Computed values

| crystal | symmetry | system | theory | remark | result |
|---|---|---|---|---|---|
| LiSi | No. 227 | - | SevenNet-l3i5 (machine-learned potential) | without LO-TO splitting | highest phonon wavenumber at q = 0 (without LO–TO splitting) 364 1/cm |
| PtMoS₄ | No. 10 | at 1 GPa | WC | - | DOS within ~0.2 eV of EF 0.562 states/eV per atom |